1. O$_3$/α-cristobalite SiO$_2$(101), surface groups: 2.4 OSiMe3 nm⁻² + 2.4 OH nm⁻², coverage 0.61 per nm², reacted: CH3O3 (with CH3 from the surface, on Si), 1 O-O bond opened and 1 O-O bond formed: HSE06-D3//r2SCAN+rVV10 (remark: not checked against measurements; one of several forms of this termination; other products may be lower) adsorption energy with surface reaction, referenced to the gas-phase molecule (exothermic negative) -3.13 eV
2. a-InZnO (In:Zn = 1:3), Zn atom (neighbours O at 1.87, 1.95 and 2.02 Å; H at 1.64 Å; nearest metal Zn at 2.75 Å; 1.64 Å from the defect) at an O vacancy holding one H (charge +1; as H on metal; the missing O was bonded to 4 Zn; nearest metals Zn at 1.7 Å, Zn at 2.0 Å, Zn at 2.4 Å, Zn at 2.6 Å and Zn at 3.4 Å): HSE06 on r2SCAN geometries (remark: such values missed their lab check; a learned potential made the glass; includes a lasting rearrangement of the glass) ⁶⁷Zn quadrupolar coupling constant C_Q 17.9 MHz, asymmetry parameter η of the electric field gradient tensor 0.46
3. dissociation of adsorbed H$_2$O into adsorbed OH and H on O-precovered Rh(111) (7.9 O atoms per nm²), in-plane cell area 1.01 nm²: rev-vdW-DF2 (remark: this method missed its lab check on clean surfaces' barriers; the layer rearranges into a higher form than its reference, and a lower one may exist; the barrier may be too high, as the path starts above the reactants' lowest state; the search may have missed a lower arrangement of the layer) forward activation barrier from the adsorbed reactant 2.04 eV, activation energy of the reverse reaction from the separately adsorbed products 1.03 eV
4. the intermediate in the aqueous cleavage of the Si-O bond of Si(OSiH3)(OH)2-OSiH3 (a cluster model of SiO2) by F⁻ with NH4⁺, 3 further explicit waters, etchant at 1 mol/L, its parts already together, associative path; at this point: adduct: ωB97M-V/SMD//B3LYP-D4 Wiberg bond order between the central Si and the leaving O 0.52, charge of the central Si in Knizia's intrinsic atomic orbital scheme 1.90 e, charge of the departing O atom in the intrinsic atomic orbital basis -1.02 e, Wiberg bond index of the newly formed Si–F bond 0.48
5. amorphous In-Ga-Zn oxide (In:Ga:Zn = 1:3:2), Ga atom (bonded to 5 O; 3.32 Å from the defect) at interstitial H (charge -1; as a hydroxyl; nearest metals Zn at 2.6 Å, Ga at 2.6 Å, Ga at 2.7 Å, In at 3.3 Å and In at 3.3 Å): HSE06 on r2SCAN geometries (remark: such values missed their lab check; a learned potential made the glass; metals trap two of the electrons, and in HSE06 such forms are almost never as stable as charge +1) quadrupole interaction constant C_Q of the ⁷¹Ga nucleus 23.8 MHz
6. c-elemental silicon, $\mathrm{Zn_{Si}}$–$\mathrm{F_{i}}$ pair, charge 0, spin 1/2, about Cs symmetry, nucleus: Si with 4 Si at 2.35 to 2.36 Å, 6.09 Å from the atom with the most spin, mean of 2 alike: hybrid DFT (HSE06) (remark: the isotropic part lacks core polarization) ²⁹Si Fermi contact term -9.39 MHz, anisotropic HF interaction constant b for ²⁹Si (defined by A∥ = a + 2b) -3.37 MHz
7. amorphous-phase Ga$_2$O$_3$, Ga atom (bonded to 5 O; to 6 O without the defect; 2.26 Å from the defect) at an O vacancy holding one H (charge -1; as H on metal; the missing O was bonded to 4 Ga; nearest metals Ga at 1.9 Å, Ga at 2.1 Å, Ga at 2.2 Å, Ga at 2.3 Å and Ga at 3.2 Å): DFT (r2SCAN) (remark: not checked against measurements; a learned potential made the glass; metals trap two of the electrons, and in HSE06 such forms are almost never as stable as charge +1; without the cell's charged background, about 0.2 eV higher per unit of positive charge; with the core hole its sign may differ) ΔE$_B$(Ga 1s, initial state) with respect to the pristine-film Ga average -0.03 eV, initial-state Ga 1s core-level binding energy shift relative to the same atom in the defect-free structure 0.48 eV
8. Rh single atom + V_Se(top) in free-standing GaSe monolayer: rev-vdW-DF2 on r2SCAN+rVV10 geometries (remark: the same calculation in r2SCAN+rVV10 missed its lab check) adsorption energy at the most stable site, relative to the isolated atom (positive = bound) 6.68 eV, E$_{TS}$ (through-sheet penetration, free atom = 0) -3.09 eV, energy at the most stable site relative to an adatom on the pristine sheet -3.57 eV, transition-state energy for passing through the sheet, relative to an adatom on the pristine sheet 0.02 eV
9. the gas-phase insertion WH2Cp2 + SiH2 → WH(SiH3)Cp2: PBE0-D3(BJ)//ωB97X-D3(BJ) (remark: the same calculation in ωB97M-V missed its lab check on transition metals' reaction enthalpies) ΔH$_{rxn}$ at 298 K -278.0 kJ mol⁻¹
10. alpha-calcium difluoride, $\mathrm{F_{i}}$–$\mathrm{H_{i}}$ pair, most stable configuration of each charge state: hybrid DFT (HSE06) (remark: not checked against measurements) minimum principal component of the elastic dipole tensor for q = 0 (positive = expansive) 3.2 eV, P$_2$ (q = 0), elastic dipole tensor eigenvalue with P$_1$ ≤ P$_2$ ≤ P$_3$ (positive for expansion) 6.5 eV, highest principal component of the elastic dipole tensor, P$_{max}$ (charge state 0, positive for expansion of the host) 6.5 eV
11. SiO2 on the polar faces of GaN, interstitial H (charge -1; 2.0 Å into the GaN from the interface at the N face (000-1) of GaN; nearest its centre are H at 0.0 Å, Ga at 1.7 Å and Ga at 1.8 Å) in a stack: PBEsol on HSE06 geometries (remark: atoms' shifts narrowly missed their lab check; one small model of the interface) initial-state Ga 2p binding energy shift due to the defect, for a single atom 3.6 Å from the defect centre -0.46 eV, initial-state O 1s binding energy shift due to the defect, for a single atom 3.7 Å from the defect centre -0.61 eV, initial-state Ga 2p binding energy shift due to the defect, for a single atom 3.7 Å from the defect centre -0.45 eV
12. aluminium (Fm$\bar{3}$m), chromium on the aluminum sublattice at the γ$_{us}$ configuration for (111) slip by 1/6[11$\bar{2}$]: RPBE on r2SCAN geometries (remark: not checked against measurements) E$_{seg}$ at the site nearest the fault plane, negative for binding 0.134 eV, E$_{seg}$ at the most stable site near the fault, negative for binding -0.002 eV